First-principles data

Q: What does r2SCAN on HSE06 geometries give for boron incorporated on the aluminum sublattice paired with yttrium incorporated on the aluminum sublattice in Al1 N1 (charge +1, spin 1/2, about Cs symmetry, nucleus: N with 1 B at 1.46 Å, 2 Al at 1.91 to 1.92 Å and 1 Y at 2.22 Å, 3.31 Å from the atom with the most spin)?
A: The ¹⁴N nuclear quadrupole coupling constant is 1.10 MHz and the ∫(ρ↑ − ρ↓) dV over the atom's Voronoi cell is 0.022 electrons.

Task: estimate the r2SCAN on HSE06 geometries result for boron incorporated on the gallium sublattice paired with the gallium self-interstitial in Ga1 N1 (charge 0, spin 1/2, about Cs symmetry, nucleus: N with 4 Ga at 1.94 to 1.95 Å, 3.74 Å from the atom with the most spin, mean of 2 alike).
Answer: ¹⁴N nuclear quadrupole coupling constant 0.46 MHz and ∫(ρ↑ − ρ↓) dV over the atom's Voronoi cell 0.029 electrons

Q: What does r2SCAN on HSE06 geometries give for silicon incorporated on the boron sublattice paired with interstitial hydrogen in h-BN in P63/mmc, no. 194 (at the measured lattice, charge +1, spin 1/2, about Cs symmetry, nucleus: N with 3 B at 1.45 to 1.46 Å, 2.84 Å from the atom with the most spin) (remark: this charge is never the stable one)?
A: The ¹⁴N nuclear quadrupole coupling constant is 0.23 MHz and the ∫(ρ↑ − ρ↓) dV over the atom's Voronoi cell is 0.101 electrons.